Computed values

[LDA] perovskite SrTiO3 with 4 Ba for Sr in 8 formula units, one quasi-random cell, (001) film at +2% biaxial strain, space group Ama2, pseudocubic axes a ≤ b, single domain at 0 K and fixed strain (remark: the same calculation in r2SCAN+rVV10 missed its lab check; for one orientation of the dopants; the cell is polar, so this may be a frozen ferroelectric's response; omits the quantum motion that keeps real SrTiO3 non-polar): mean zero-frequency dielectric permittivity ε(0) = 67.2, static k value in the film thickness direction = 95.2, static κ along the a axis = 53.2, static dielectric constant along b = 53.2, εc(0) = 95.2
[r2SCAN+rVV10] polar orthorhombic (Pca21) Hf0.5Zr0.5O2 with Sr on 3.12% of the cation sites and compensating vacancies on 1.56% of the O sites, (001) film at +1% biaxial strain, one quasi-random Zr16Hf15SrO63 cell (remark: not checked against measurements): average clamped static dielectric constant = 24.2, low-frequency dielectric constant along the growth direction at constant strain = 25.6, mean electronic dielectric constant = 4.84, static dielectric constant along the long a axis at fixed strain = 21.0, κ along b (static, fixed strain) = 26.1, static dielectric constant along the polar c axis at fixed strain = 25.6
[LDA] TiO2 (anatase), (100) film at +0.5% biaxial strain, space group Imma, the ideal anatase cell's axes, single domain at 0 K and fixed strain (remark: the same calculation in r2SCAN+rVV10 missed its lab check): mean zero-frequency dielectric permittivity ε(0) = 45.5, static k value in the film thickness direction = 50.5, static κ along the a axis = 50.5, static dielectric constant along b = 58.2, εc(0) = 27.8
[r2SCAN+rVV10] polar orthorhombic (Pca21) ZrO2 with Ba on 6.25% of the cation sites and compensating vacancies on 3.12% of the O sites, (001) film at -2% biaxial strain, one quasi-random Zr30Ba2O62 cell (remark: not checked against measurements): average clamped static dielectric constant = 24.1, low-frequency dielectric constant along the growth direction at constant strain = 28.4, mean electronic dielectric constant = 5.01, static dielectric constant along the long a axis at fixed strain = 20.7, κ along b (static, fixed strain) = 23.1, static dielectric constant along the polar c axis at fixed strain = 28.4
[PBEsol] Pca2₁ Hf0.5Zr0.5O2, (011) film at +2% biaxial strain, one quasi-random Hf16Zr16O64 cell (remark: not checked against measurements): average clamped static dielectric constant = 26.6, low-frequency dielectric constant along the growth direction at constant strain = 27.4, mean electronic dielectric constant = 5.32, static dielectric constant along the long a axis at fixed strain = 22.9, κ along b (static, fixed strain) = 28.9, static dielectric constant along the polar c axis at fixed strain = 28.1
[r²SCAN] Ca-doped monoclinic HfO2 (P21/c) with Ca on 3.12% of cation sites and charge-compensating vacancies on 1.56% of O sites, clamped to the polar phase's (001) plane at -2% biaxial strain, in its own lowest orientation, one quasi-random Hf31CaO63 cell (remark: not checked against measurements): average clamped static dielectric constant = 16.7, static κ normal to the film at fixed strain, long axis out-of-plane, 2-fold axis in-plane = 14.6, mean electronic dielectric constant = 4.52, lowest principal low-frequency permittivity at constant strain, electronic plus ionic = 14.1, intermediate principal clamped static permittivity ε^S = 17.7, largest principal static relative permittivity ε^S = 18.2
[LDA] anatase-type TiO2 containing 2 interstitial H and 1 Ti-site Pb for every 8 formula units, lowest arrangement found, stress-free, space group P2, the ideal anatase cell's axes a ≤ b, single domain at 0 K and fixed strain (remark: the same calculation in r2SCAN+rVV10 missed its lab check): mean zero-frequency dielectric permittivity ε(0) = 31.9, static κ along the a axis = 34.7, static dielectric constant along b = 34.7, εc(0) = 26.2
[HSE06] monoclinic (P21/c) HfO2 with Gd on 12.5% and Ce on 6.25% of cation sites and compensating vacancies on 3.12% of O sites, stress-free, one quasi-random Hf26Gd4Ce2O62 cell: average clamped static dielectric constant = 18.0, lowest principal low-frequency permittivity at constant strain, electronic plus ionic = 16.1, intermediate principal clamped static permittivity ε^S = 18.0, largest principal static relative permittivity ε^S = 19.9
[LDA] (Lu, Ta) co-doped monoclinic HfO2 (P21/c) with 6.25% Lu and 6.25% Ta on the cation sites, stress-free, one quasi-random Hf28Lu2Ta2O64 cell: average clamped static dielectric constant = 17.8, lowest principal low-frequency permittivity at constant strain, electronic plus ionic = 14.4, intermediate principal clamped static permittivity ε^S = 18.6, largest principal static relative permittivity ε^S = 20.5
[LDA] Ca-site-substituted CaTiO3 in the perovskite structure (1 Mg per 8 f.u.), stress-free, space group Pm, pseudocubic axes a ≤ b ≤ c, single domain at 0 K and fixed strain (remark: the same calculation in r2SCAN+rVV10 missed its lab check; the cell is polar, so this may be a frozen ferroelectric's response; r2SCAN+rVV10 overestimates undoped CaTiO3's permittivity): mean zero-frequency dielectric permittivity ε(0) = 135, static κ along the a axis = 136, static dielectric constant along b = 153, εc(0) = 115
[r²SCAN] tetragonal (P42/nmc) HfO2 with Sc on 6.25% of the cation sites and W on 3.12% of the cation sites, stress-free, one quasi-random Hf29Sc2WO64 cell (remark: the same calculation in r2SCAN+rVV10 missed its lab check; the tetragonal cell is distorted, and is tetragonal only on average; linear only in small fields; functionals disagree widely): average clamped static dielectric constant = 30.8, lowest principal low-frequency permittivity at constant strain, electronic plus ionic = 17.7, intermediate principal clamped static permittivity ε^S = 33.4, largest principal static relative permittivity ε^S = 41.2
[HSE06] monoclinic (P21/c) HfO2 with Al on 3.12% of the cation sites, Gd on 3.12% of the cation sites and compensating vacancies on 1.56% of the O sites, stress-free, one quasi-random Hf30AlGdO63 cell: average clamped static dielectric constant = 17.1, lowest principal low-frequency permittivity at constant strain, electronic plus ionic = 14.9, intermediate principal clamped static permittivity ε^S = 17.9, largest principal static relative permittivity ε^S = 18.6